[r2SCAN meta-GGA] tin germanide SnGe3 (#115): vibrational free energy (50 K) = 30 meV/atom, vibrational free energy (100 K) = 26 meV/atom, vibrational free energy (200 K) = 6 meV/atom, vibrational free energy (298 K) = -25 meV/atom, vibrational free energy (600 K) = -162 meV/atom, vibrational free energy (1000 K) = -404 meV/atom
[r2SCAN and r2SCAN+rVV10] CdAg2SiSe3S (#8) (remark: signs depend on the cell's orientation): ions' part of the Pockels coefficient (r51) = 1.47 pm/V, ions' part of the Pockels coefficient (r13) = 1.15 pm/V, ions' part of the Pockels coefficient (r23) = -1.02 pm/V, ions' part of the Pockels coefficient (r42) = -0.98 pm/V, ions' part of the Pockels coefficient (r11) = 0.10 pm/V, ions' part of the Pockels coefficient (r31) = -0.11 pm/V
[r2SCAN meta-GGA] Sr2Hf3O8 (C2/m): strongest Raman line = 649 cm-1, strongest Raman line percent of area = 18, strongest Raman line efficiency = 39 ×10⁻⁹ per cm per sr, total Raman efficiency = 220 ×10⁻⁹ per cm per sr, mean electronic permittivity = 3.53
[r2SCAN meta-GGA] Na2BaMgP2O8 (#147), temperature: 300 K: frequency below which heat is carried (50%) = 65 cm-1, frequency below which heat is carried (90%) = 237 cm-1